| formula | case | theory | remark | energy barrier ΔE for ferroelectric switching [meV per 4-atom cell] |
|---|---|---|---|---|
| monolayer Sn2SeTe in the SnS structure, Sn and Se on top, Sn and Te at the bottom | uniform P reversal, clamped lattice | r²SCAN | not checked against measurements | 118.81 |
| monolayer Ge2STe in the SnS structure, Ge and S on top, Ge and Te at the bottom | uniform P reversal, clamped lattice | GGA-PBEsol | not checked against measurements; the gap closes away from the polar form, so it's sensitive to the k-mesh | 104.84 |
| single SiTe sheet adopting the SnS crystal structure | uniform P reversal, clamped lattice | LDA | not checked against measurements; the gap closes away from the polar form, so it's sensitive to the k-mesh | 14.79 |